First-principles data

According to HSE06 on r2SCAN geometries, a Zn atom (bonded to 4 O at 1.86 to 2.37 Å) in a-InGaZnO4 at a low density of 5.24 g/cm³ (defect-free, quenched sample 6) (remark: such values missed their lab check; a learned potential made the glass) has a ⁶⁷Zn quadrupole coupling C_Q (eQV_zz/h) of 37.6 MHz.